Calculated properties

We ran r2SCAN meta-GGA on YRu₂RhC [#123] and found that its absorptive part of the interband relative permittivity at 3 eV is 19 and its absorptive part of the interband relative permittivity at 5 eV is 12.
We ran r2SCAN meta-GGA on Ni₄PdPt [#47] and found that its absorptive part of the interband relative permittivity at 3 eV is 9.6 and its absorptive part of the interband relative permittivity at 5 eV is 5.1.
When PdRhO₃ [#65] is calculated with r2SCAN meta-GGA, the absorptive part of the interband relative permittivity at 3 eV is 10 and the absorptive part of the interband relative permittivity at 5 eV is 6.4.
We ran r2SCAN meta-GGA on ordered LaAg₂Ga₁.₅Al₀.₅ [#115] and found that its absorptive part of the interband relative permittivity at 3 eV is 7.8 and its absorptive part of the interband relative permittivity at 5 eV is 7.4.
When YInGe [Cmcm] is calculated with r2SCAN meta-GGA, the absorptive part of the interband relative permittivity at 3 eV is 18 and the absorptive part of the interband relative permittivity at 5 eV is 7.0.
When Mg₃Ga₂Al₃ [#194] is calculated with r2SCAN meta-GGA, the absorptive part of the interband relative permittivity at 0.5 eV is 103, the absorptive part of the interband relative permittivity at 0.75 eV is 119, the absorptive part of the interband relative permittivity at 1 eV is 97, the absorptive part of the interband relative permittivity at 1.25 eV is 88, the absorptive part of the interband relative permittivity at 1.5 eV is 59 and the absorptive part of the interband relative permittivity at 2 eV is 36.
When Fe₂TiAl [#123] is calculated with r2SCAN meta-GGA, the absorptive part of the interband relative permittivity at 0.5 eV is 27, the absorptive part of the interband relative permittivity at 0.75 eV is 34, the absorptive part of the interband relative permittivity at 1 eV is 30, the absorptive part of the interband relative permittivity at 1.25 eV is 24, the absorptive part of the interband relative permittivity at 1.5 eV is 21 and the absorptive part of the interband relative permittivity at 2 eV is 19.
When NbFe₄Pd [#216] is calculated with r2SCAN meta-GGA, the absorptive part of the interband relative permittivity at 0.5 eV is 90, the absorptive part of the interband relative permittivity at 0.75 eV is 76, the absorptive part of the interband relative permittivity at 1 eV is 56, the absorptive part of the interband relative permittivity at 1.25 eV is 47, the absorptive part of the interband relative permittivity at 1.5 eV is 40 and the absorptive part of the interband relative permittivity at 2 eV is 28.
When ordered ScIn₀.₅Al₀.₅ [#47] is calculated with r2SCAN meta-GGA, the absorptive part of the interband relative permittivity at 3 eV is 15 and the absorptive part of the interband relative permittivity at 5 eV is 11.
We ran r2SCAN meta-GGA on Y₃Mg₃Pd₂Pt [#189] and found that its absorptive part of the interband relative permittivity at 3 eV is 7.3 and its absorptive part of the interband relative permittivity at 5 eV is 5.3.
When Hf₂ZrB₆ [#191] is calculated with r2SCAN meta-GGA, the absorptive part of the interband relative permittivity at 0.5 eV is 17, the absorptive part of the interband relative permittivity at 0.75 eV is 22, the absorptive part of the interband relative permittivity at 1 eV is 26, the absorptive part of the interband relative permittivity at 1.25 eV is 27, the absorptive part of the interband relative permittivity at 1.5 eV is 26 and the absorptive part of the interband relative permittivity at 2 eV is 21.
We ran r2SCAN meta-GGA on CaSc₃Zr₂N₆ [#12] and found that its absorptive part of the interband relative permittivity at 3 eV is 5.6 and its absorptive part of the interband relative permittivity at 5 eV is 6.0.